With DFT-LDA, we obtain for RuPdSi [P4/nmm, no. 129] a R(589 nm) of 43.22 %, an index of refraction n for 589 nm light of 3.068, an extinction coefficient k at 589 nm of 2.251, an index of refraction n for 193 nm light of 1.347 and an extinction coefficient k at 193 nm of 1.648. With TASK, we obtain for RuAl2 [I4/mmm, no. 139] (+1% [110] uniaxial strain) a R(589 nm) of 39.96 %, an index of refraction n for 589 nm light of 4.322, an extinction coefficient k at 589 nm of 0.686, an index of refraction n for 193 nm light of 2.201 and an extinction coefficient k at 193 nm of 2.478. Calculations on Mo2FeB2 [P4/mbm, no. 127] (ε_biax = +0.8% in the (110) plane) with r2SCAN meta-GGA yield a R(589 nm) of 56.60 %, an index of refraction n for 589 nm light of 3.329, an extinction coefficient k at 589 nm of 3.456, an index of refraction n for 193 nm light of 1.976 and an extinction coefficient k at 193 nm of 2.583. Calculations on InTeS [P2_1/c, no. 14] with r2SCAN meta-GGA yield a R(589 nm) of 39.39 %, an index of refraction n for 589 nm light of 3.490, an extinction coefficient k at 589 nm of 1.695, an index of refraction n for 193 nm light of 1.880 and an extinction coefficient k at 193 nm of 1.942. With DFT (PBEsol), we obtain for V5Cr3 [P4/mmm, no. 123] (-1% [110] uniaxial strain) a R(589 nm) of 60.82 %, an index of refraction n for 589 nm light of 4.062, an extinction coefficient k at 589 nm of 3.981, an index of refraction n for 193 nm light of 0.672 and an extinction coefficient k at 193 nm of 2.314. Calculations on inverse perovskite Sc3InN (+0.5% [001] uniaxial strain) with DFT (PBEsol) yield a R(589 nm) of 52.09 %, an index of refraction n for 589 nm light of 4.184, an extinction coefficient k at 589 nm of 2.839, an index of refraction n for 193 nm light of 1.164 and an extinction coefficient k at 193 nm of 1.986. Calculations on ScPt2Au [P4/mmm, no. 123] with r2SCAN meta-GGA yield a R(589 nm) of 64.58 %, an index of refraction n for 589 nm light of 5.703, an extinction coefficient k at 589 nm of 4.412 and an extinction coefficient k at 193 nm of 1.824. With rev-vdW-DF2, we obtain for ZrS5 [Cmcm] (remark: doubtful) a R(589 nm) of 37.62 % and an extinction coefficient k at 589 nm of 1.597. With r2SCAN meta-GGA, we obtain for CuNbO3 [P2_1/c, no. 14] (ε_biax = +1.6% in the (100) plane) (remark: doubtful: two programs disagree under PBEsol) a R(589 nm) of 32.49 % and an extinction coefficient k at 589 nm of 1.339. Calculations on NbWAu8 [P4/m, no. 83] with TM yield a R(589 nm) of 51.48 %, an index of refraction n for 589 nm light of 3.705, an extinction coefficient k at 589 nm of 2.900, an index of refraction n for 193 nm light of 1.304 and an extinction coefficient k at 193 nm of 2.098. With DFT (PBEsol), we obtain for PrRhNiGeSb [P4/nmm, no. 129] (constrained to the PrRhNiSnSb lattice) a R(589 nm) of 50.29 %, an index of refraction n for 589 nm light of 2.720, an extinction coefficient k at 589 nm of 2.837, an index of refraction n for 193 nm light of 1.733 and an extinction coefficient k at 193 nm of 2.215. With LAK, we obtain for Ba4Al2Ge2AsP [Pm, no. 6] (remark: doubtful) a R(589 nm) of 37.27 %, an index of refraction n for 589 nm light of 3.622, an extinction coefficient k at 589 nm of 1.317 and an index of refraction n for 193 nm light of 1.286. With DFT (PBEsol), we obtain for PtCu3 [Pmm2, no. 25] a R(589 nm) of 61.97 %, an index of refraction n for 589 nm light of 2.539, an extinction coefficient k at 589 nm of 3.766 and an extinction coefficient k at 193 nm of 1.671. Calculations on ZrCu2Pb [P6_3/mmc, no. 194] (constrained to the ZrCu2Sn lattice) with r2SCAN meta-GGA yield a R(589 nm) of 53.63 %, an index of refraction n for 589 nm light of 4.771, an extinction coefficient k at 589 nm of 2.801, an index of refraction n for 193 nm light of 1.377 and an extinction coefficient k at 193 nm of 2.386. With DFT (PBEsol), we obtain for Au8Al [C2/m, no. 12] (remark: doubtful) a R(589 nm) of 68.08 %, an index of refraction n for 589 nm light of 1.027, an extinction coefficient k at 589 nm of 2.959 and an index of refraction n for 193 nm light of 1.517. Calculations on HfRhIn5 [P4/mmm, no. 123] with WC yield a R(589 nm) of 54.55 %, an index of refraction n for 589 nm light of 3.221, an extinction coefficient k at 589 nm of 3.245, an index of refraction n for 193 nm light of 0.824 and an extinction coefficient k at 193 nm of 2.410. Calculations on Mn3WO6 [R-3, no. 148] with r2SCAN meta-GGA (remark: not the ground state; doubtful: two programs disagree under PBEsol) yield a R(589 nm) of 23.58 %, an extinction coefficient k at 589 nm of 1.074 and an extinction coefficient k at 193 nm of 0.920. With r2SCAN meta-GGA, we obtain for WAs2 [C2/m] (-1.2% biaxial strain in the (100) plane) a R(589 nm) of 45.23 %, an index of refraction n for 589 nm light of 4.132, an extinction coefficient k at 589 nm of 1.960, an index of refraction n for 193 nm light of 2.011 and an extinction coefficient k at 193 nm of 3.007. Calculations on Ca2IrAlO6 [C2/m, no. 12] with DFT (PBEsol) (remark: doubtful) yield a R(589 nm) of 15.41 %, an index of refraction n for 589 nm light of 1.932, an extinction coefficient k at 589 nm of 0.734, an index of refraction n for 193 nm light of 2.034 and an extinction coefficient k at 193 nm of 0.644. Calculations on Cd5HgSTe5 [Pmm2, no. 25] with M05 yield a R(589 nm) of 21.42 %, an index of refraction n for 589 nm light of 2.723, an extinction coefficient k at 589 nm of 0.006, an index of refraction n for 193 nm light of 2.649 and an extinction coefficient k at 193 nm of 2.287. With r2SCAN meta-GGA, we obtain for TiMn4Al [F-43m, no. 216] (ε_biax = -3% in the (111) plane) a R(589 nm) of 68.02 %, an index of refraction n for 589 nm light of 3.555, an extinction coefficient k at 589 nm of 4.871, an index of refraction n for 193 nm light of 0.964 and an extinction coefficient k at 193 nm of 2.598. Calculations on Zr4RuN4 [I4/m, no. 87] with DFT (PBEsol) yield a R(589 nm) of 52.45 %, an index of refraction n for 589 nm light of 3.283, an extinction coefficient k at 589 nm of 3.046, an index of refraction n for 193 nm light of 2.012 and an extinction coefficient k at 193 nm of 1.935. Calculations on YAgO3 [R-3c] with r2SCAN meta-GGA (remark: doubtful: two programs disagree under PBEsol) yield a R(589 nm) of 14.94 % and an extinction coefficient k at 589 nm of 0.881. Calculations on Ta3SnO8 [P2] with DFT (PBEsol) yield a R(589 nm) of 20.05 %, an index of refraction n for 589 nm light of 2.548, an extinction coefficient k at 589 nm of 0.400 and an index of refraction n for 193 nm light of 1.872. With r2SCAN meta-GGA, we obtain for NbPd [P2/m, no. 10] a R(589 nm) of 62.77 %, an index of refraction n for 589 nm light of 2.792, an extinction coefficient k at 589 nm of 3.952, an index of refraction n for 193 nm light of 1.280 and an extinction coefficient k at 193 nm of 2.491. Calculations on Hf4InC2As [P-6m2] with r2SCAN meta-GGA yield a R(589 nm) of 43.30 %, an index of refraction n for 589 nm light of 3.270, an extinction coefficient k at 589 nm of 2.199, an index of refraction n for 193 nm light of 1.909 and an extinction coefficient k at 193 nm of 2.016. Calculations on SrCaRu2O6 [P4/mmm, no. 123] (constrained to the SrCaSn2O6 lattice) with r2SCAN meta-GGA yield a R(589 nm) of 12.24 %, an index of refraction n for 589 nm light of 1.910, an extinction coefficient k at 589 nm of 0.487, an index of refraction n for 193 nm light of 1.648 and an extinction coefficient k at 193 nm of 1.224. Calculations on Al5InN2As4 [P3m1, no. 156] with DFT (PBEsol) yield a R(589 nm) of 29.82 %, an index of refraction n for 589 nm light of 3.373, an extinction coefficient k at 589 nm of 0.318, an index of refraction n for 193 nm light of 1.522 and an extinction coefficient k at 193 nm of 2.553. Calculations on tetragonal Mo2N with r2SCAN meta-GGA yield a R(589 nm) of 56.57 %, an index of refraction n for 589 nm light of 4.514 and an index of refraction n for 193 nm light of 1.577. With DFT (PBEsol), we obtain for Cu3Sn [P6_3/mmc, no. 194] (ε_biax = +1.2% in the (11-20) plane) a R(589 nm) of 64.87 %, an index of refraction n for 589 nm light of 2.863, an extinction coefficient k at 589 nm of 4.204, an index of refraction n for 193 nm light of 1.123 and an extinction coefficient k at 193 nm of 2.138. With r2SCAN meta-GGA, we obtain for CdCuGe2P3As [P1] a R(589 nm) of 33.27 %, an index of refraction n for 589 nm light of 3.388, an extinction coefficient k at 589 nm of 1.028, an index of refraction n for 193 nm light of 1.631 and an extinction coefficient k at 193 nm of 2.358. With DFT (PBEsol), we obtain for Cr2C [I4/mcm, no. 140] a R(589 nm) of 64.20 %, an index of refraction n for 589 nm light of 3.553, an extinction coefficient k at 589 nm of 4.356, an index of refraction n for 193 nm light of 2.160 and an extinction coefficient k at 193 nm of 2.679.